Calculated properties

1. monoclinic CaSb2O4(60-1) surface [#12], a half layer of Sb termination above O, O, O, a half layer of Sb, Ca, a half layer of Sb, O, O, O, O, O, a half layer of Sb and Ca, from the bulk band edges: r2SCAN+rVV10 CBM depth below vacuum 2.35 eV
2. monoclinic Ag2VO(P2O7) [#14], (011) face, Ag (out of Ag2O) termination above a half layer of O, a half layer of O, AgO (out of Ag2O) and O, from the bulk band edges: r2SCAN+U CBM depth below vacuum 4.07 eV
3. monoclinic Ag2Ga2TeSe3(110) surface [#5], Te termination above Ga, from the bulk band edges: r2SCAN+rVV10 CBM depth below vacuum 4.57 eV
4. InPO4·2H2O [P21/c], (010) surface, ending in H (out of OH2) over half a plane of O, OH (out of OH2) and PO, from the bulk band edges: HSE06 CBM depth below vacuum 2.67 eV